Calculated properties

Formula, System, Functional, Remark, "Activation energy for defect diffusion (charge +2, 100–400 °C) [eV]", "log₁₀(D₀ / cm² s⁻¹) for charge state +2, 100–400 °C"
vacant O site in amorphous In–Ga–Zn oxide (In:Ga:Zn = 3:1:2), "simulation cell of 168 atoms, sample ID 2", HISS + transition-state theory with r2SCAN prefactors, a learned potential made the glass; not checked against measurements, 1.28, -1.6
an O vacancy in amorphous In-Ga-Zn oxide (In:Ga:Zn = 2:3:1), 174-atom sample no. 1, HISS + transition-state theory with r2SCAN prefactors, a learned potential made the glass; not checked against measurements, 1.63, -0.8